DFT results

Q: What does r²SCAN give for Cu₃Pt₂La [Cmmm]?
A: The La 5d electron count per atom (filled states) is 2.1, the barycentre of the filled part of the La 5d band referenced to the Fermi energy is -3.44 eV, the La 4f electron count per atom (filled states) is 0.2, the barycentre of the filled part of the La 4f band referenced to the Fermi energy is -2.60 eV, the Pt 5d electron count per atom (filled states) is 9.1 and the barycentre of the filled part of the Pt 5d band referenced to the Fermi energy is -3.46 eV.